{"formula": "In2SiS", "sg": "R-3m, rhombohedral", "xc": "r²SCAN+SOC", "near-Fermi-level density of states (DOS, window half-width ≈ 0.2 eV) [states/eV per atom]": 0.386, "average Fermi velocity [10⁵ m/s]": 8.135}
{"formula": "RbP3", "sg": "I4/mcm, tetragonal", "xc": "BEEF-vdW", "calculated band-gap energy [eV]": 1.50}